Simulation summary

| formula | space group | system | experiment | theory | remark | result |
|---|---|---|---|---|---|---|
| In2GaSe2S | P3m1 | +1.2% shear strain between [1-100] and [0001] | - | rev-vdW-DF2 | - | harmonic mean of the directional hole effective masses 0.123 m₀; ΔE vs. the undeformed cell 0.127 meV per atom; τ 0.130 GPa |
| HgIn4Sb4Te | R3m | on the lattice of HgIn4As4Te | - | GGA-PBEsol | doubtful: the gap is so narrow that the bands may be inverted | harmonic mean of the directional hole effective masses 0.058 m₀ |
| magnesium scandium niobium oxide (Mg2ScNbO6) | #225 | - | - | LAK | doubtful | harmonic mean of the directional hole effective masses 1.589 m₀ |
| brookite TiO2 | Pbca | +1.8% shear strain between [001] and [100] | unstrained TiO2 (anatase, I41/amd): hole mass 0.8 m_e (298 K) | GFN1-xTB (tight binding) | - | harmonic mean of the directional hole effective masses 3.026 m₀; ΔE vs. the undeformed cell 0.659 meV per atom; τ 1.222 GPa |
| orpiment (arsenic(III) sulfide) | - | -1% biaxial strain in the (010) plane | - | r²SCAN+D3(BJ) | doubtful: the result may have an error that comes from the set-up or the analysis | harmonic mean of the directional hole effective masses 1.083 m₀ |
| Ba2Si3O8 (dibarium trisilicate) | #4 | +1.5% biaxial strain in the (001) plane, other dimensions held | - | TASK | doubtful | harmonic mean of the directional hole effective masses 7.136 m₀ |
| strontium calcium copper oxide (SrCaCu4O4) | #119 | +4.5% shear strain between [100] and [001] | - | r²SCAN | - | harmonic mean of the directional hole effective masses 0.720 m₀; ΔE vs. the undeformed cell 2.380 meV per atom; τ 1.229 GPa |
| Ba2AlGaSn2H2 | #156 | +2.25% uniaxial strain along [0001] | - | GLLB-SC | - | harmonic mean of the directional hole effective masses 0.101 m₀ |
| lanthanum aluminum titanium oxide (LaAlTiO5) | #15 | +1.5% biaxial strain in the (001) plane | - | GGA-PBEsol | doubtful | harmonic mean of the directional hole effective masses 3.732 m₀ |
| Mo2O2ICl7 | P1 | +1.5% biaxial strain in the (100) plane, other dimensions held | - | rev-vdW-DF2 | doubtful | harmonic mean of the directional hole effective masses 2.704 m₀ |
| Ag6AsPS6 | #146 | - | - | rSCAN | - | harmonic mean of the directional hole effective masses 0.567 m₀ |
| Ag2In2STe3 | #5 | - | - | r²SCAN | - | harmonic mean of the directional hole effective masses 0.188 m₀ |
| ordered W0.5Mo0.5O3 | #160 | -1.5% biaxial strain in the (0001) plane, other dimensions held | - | r²SCAN | doubtful | harmonic mean of the directional hole effective masses 1.622 m₀ |
| C22H12S4 | #2 | at 2 GPa | - | HSE06+D3 | doubtful: two programs disagree under rVV10 | harmonic mean of the directional hole effective masses 3.086 m₀ |
| Pb2MoO5 (dilead molybdate) | #107 | - | - | r²SCAN | - | harmonic mean of the directional hole effective masses 0.993 m₀ |
| Zn2SiSe4 | #122 | - | - | GGA-PBEsol | - | harmonic mean of the directional hole effective masses 1.066 m₀ |
| Bi4As2Te3 | #164 | - | - | r²SCAN+D3(BJ) | - | harmonic mean of the directional hole effective masses 0.120 m₀ |
| C12H28NiP2Se4 | #14 | - | - | r²SCAN | doubtful | harmonic mean of the directional hole effective masses 8.970 m₀ |
| C6H2F4O2 | #14 | +3% biaxial strain in the (010) plane, other dimensions held | - | GLLB-SC | doubtful | harmonic mean of the directional hole effective masses 8.843 m₀ |
| KSbI4 | #12 | - | - | r²SCAN+D3(BJ) | - | harmonic mean of the directional hole effective masses 0.639 m₀; Hill shear modulus 6.41 GPa; VRH Young's modulus 16.23 GPa; Poisson's ratio (Voigt–Reuss–Hill average) 0.265 |
| Mg3PbSe2Te2 | #42 | - | - | r²SCAN | - | harmonic mean of the directional hole effective masses 0.832 m₀ |
| NaBiTi2O6 | R3 | - | - | PBEsol+U | - | harmonic mean of the directional hole effective masses 2.104 m₀ |
| cesium magnesium iridium chloride (CsMgIrCl6) | #149 | - | - | r²SCAN | doubtful | harmonic mean of the directional hole effective masses 3.687 m₀ |
| In4GaAlP6 | Cm | on the lattice of In4GaAlAs6 | - | GGA-PBEsol | - | harmonic mean of the directional hole effective masses 0.084 m₀ |